FePt5 in P4/mmm, spins parallel; TM; net magnetic moment: 0.6 μB per atom